Formula; Space group; System; Method; Calculated band gap E_g [eV]; experiment
trigonal Cd₂S₃SeZn₂; P3m1, No. 156; -; HSE06@PBE; 2.03; -
rhombohedral BiLaO₃; R3c, No. 161; [0001] axis strained uniaxially by +1%; DFT-LDA; 3.10; -
CdBr2; -; sheet; PBE0@PBE; 5.28; -
rhombohedral CrO₃V; R3c, No. 161; +0.5% biaxial strain parallel to (0001); DFT (PBEsol); 0.00; -
tetragonal CoCuW₂; P4/mmm, No. 123; -; DFT (PBE); 0.00; -
trigonal AsInO₄; P3₁21, No. 152; -; PBE+D3(BJ); 2.50; -
ScSbSe2Te; -; sheet; HSE06 hybrid DFT; 1.75; -
trigonal AlCOW; P3m1, No. 156; at the lattice parameters of AlWCN; r2SCAN meta-GGA; 0.00; -
NaCl-type INa; -; +2.4% equibiaxial strain in (001), other strain components zero; HSE06@PBE; 4.50; unstrained INa (Fm-3m): band gap 5.9 eV
orthorhombic CN₄Si₂; Aea2, No. 41; -; HSE06@PBE; 5.75; -
tetragonal BaCaHf₂O₆; P4/mmm, No. 123; at the lattice parameters of BaPbHf₂O₆; HSE06@PBE; 5.42; -
orthorhombic HfMgO₅Ti; Amm2, No. 38; -3% equibiaxial strain in (100), other strain components zero; r2SCAN meta-GGA; 3.67; -
trigonal Mg₂Pb₂S₃Se; P3m1, No. 156; -; HSE06@PBE; 2.17; -
high quartz (O₂Si); -; [0001] axis strained uniaxially by +0.5%; PBE+D3(BJ); 5.73; unstrained O2Si (phase not stated): band gap 9.0 eV (indirect)
monoclinic Ge₃Si₇; Cm, No. 8; [100] axis strained uniaxially by -1.2%; HSE06@PBE; 0.86; Si0.7Ge0.3 (alloy, amorphous): optical gap 1.55 eV (film, hydrogenated (a-Si1-xGex:H), glow discharge)
tetragonal LiNaO₆Ta₂; P4/mmm, No. 123; -; DFT (PBEsol); 2.26; -
cubic AgCoGeMn; F4̄3m, No. 216; -; AM05; 0.00; -
ScCu2GaO4; P-31m; -; DFT (PBEsol); 1.59; -
GeSb₂Te₄; -; 2D form; HSE06@PBE; 0.71; -
trigonal Hf₂Se₆Zr; P3̄m1, No. 164; -3% equibiaxial strain in (0001), other strain components zero; PBE+D3(BJ); 0.00; -
KAgBr2; P-3m1; -; HSE06@PBE; 3.57; -
Br₂Pb; -; 2D form; PBE0@PBE; 4.34; -
rhombohedral F₄RbY; R3̄m, No. 166; -; DFT (PBEsol); 7.05; -
tetragonal O₄PbSi; I4̄, No. 82; -; GW (G0W0@PBE); 3.58; -